Simulation summary

Q: What does Boltzmann equation in r2SCAN+U, with Ge's mass set to 55 give for CsCoGe2O6 in P-31m (temperature: 300, mass of: Ge, mass: 55.0)?
A: The κl,avg (300 K, BTE, r2SCAN+U, mass of one element modified) is 16.38 W/(m·K), the mean lattice thermal conductivity κl at 300 K with all elements monoisotopic and one assigned a different mass (Boltzmann transport, r2SCAN with a Hubbard U) is 17.09 W/(m·K), the r2SCAN+U BTE mode-averaged phonon linewidth normalized by frequency at 300 K with mass substitution on one element is 0.96 %, the fraction of κL due to wave-like tunneling at 300 K from the r2SCAN+U Boltzmann transport equation with one element's atomic mass altered is 1.65 %, the four-phonon scattering fraction for heat-carrying phonons at 300 K (BTE, r2SCAN+U, one element's mass changed) is 7.1 % and the phonon MFP at 50% κL accumulation at 300 K from the r2SCAN+U BTE with the atomic mass of one element modified is 31.3 nm.